DFT results

Formula & Symmetry & Case & Functional & Remark & Result \\
\hline
clean (110)-oriented RuAl surface & - & surface Ru atom (bonded to 6 Al and 4 Ru, and to W of the adsorbate; 0.4 Å below the adsorbate-free surface's top heavy atom) beside intact adsorbed WF6, 1.00 nm⁻² coverage & PBEsol ΔSCF on r²SCAN+rVV10 geometries & its lab check passed, but had no case like this; partly dissociated, with a bond stretched by over 18%; its calibration, in a metal, may not carry over; at best metastable, as a reacted form is lower & binding energy of the Ru 3d5/2 photoemission line (zero at the Fermi level, calibrated using one measured line) 279.13 eV \\
CrB-type HfAl & Cmcm & r²SCAN geometry, a < c < b setting & r2SCAN & - & G/A (ballistic) across (111) 0.730 ×10¹⁵ S/m² \\